{"compound": "BaCa2P2 (10-11) surface", "space_group": "P-3m1", "system": "slab thickness = 10.8 Å", "method": "HSE06", "calculated band-gap energy [eV]": 2.12}
{"compound": "BaZn2Bi2", "space_group": "I4/mmm", "method": "SevenNet-l3i5 (machine-learned potential)", "C11 [GPa]": 36.83, "C12 [GPa]": 35.61, "C13 [GPa]": 35.22, "C33 [GPa]": 54.82, "C44 [GPa]": 10.33}
{"compound": "γ-H4NBr", "space_group": "P4/nmm", "measured": "H4NBr (cubic, Pm-3m): bulk modulus 17.3 GPa (single crystal, 298 K)", "method": "PET-MAD-S 1.6+D3(BJ) (machine-learned potential)", "bulk modulus [GPa]": 18}
{"compound": "Zr2MoRh", "space_group": "P4/mmm", "system": "Nb(Mo), 1/8 substitution", "method": "r²SCAN", "unit cell dimension a [angstrom]": 3.312, "unit-cell edge length c [angstrom]": 6.625, "average of the 8 shortest interatomic distances from the doping site [angstrom]": 2.913, "ΔV_atom/V_atom [%]": 0.571}
{"compound": "ScCrO4", "space_group": "Cmcm", "method": "HSE12s", "maximum atom-resolved spin moment [Bohr magnetons]": 0.873}
{"compound": "Sc2AgGa2 (010) surface", "space_group": "C2/m", "system": "slab thickness = 8.5 Å", "method": "MACE-MPA-0 (machine-learned potential)", "surface energy γ [J/m^2]": 1.24}
{"compound": "W", "space_group": "Im-3m", "system": "Sb(W), 1/32 substitution", "method": "MACE-MPA-0 (machine-learned potential)", "substitution energy E_sub [eV]": 2.32}
{"compound": "CsB3H8", "space_group": "Cmcm", "system": "V(H)[0] (site 1 of 3), 72-atom supercell, referenced to the pure elements", "method": "r²SCAN", "energy of formation [eV]": 1.70}